First-principles data

GGA-PBE run on quartz-type GeO₂(0001), 7.6-Å-thick slab finished: calculated band gap = 2.51 eV [expt.: bulk GeO2 (hexagonal, quartz type, P3121): band gap = 6.6 eV]
GGA-PBE run on chalcopyrite CuInSe₂ (remark: doubtful: it includes the strain energy of another functional's geometry) finished: formation energy = -0.38 eV per atom [expt.: formation enthalpy = -200 kJ/mol, or -0.52 eV/atom]
r²SCAN run on trigonal ordered Cd₀.₅Zn₀.₅Te(112̄0) (#156), 4.4-Å-thick slab finished: ionization potential = 5.86 eV
HSE06@PBE run on orthorhombic ZnGeN₂(100) (#33), 13.8-Å-thick slab finished: calculated band gap = 2.25 eV [expt.: bulk ZnGeN2 (Pna21): band gap = 3.2 eV]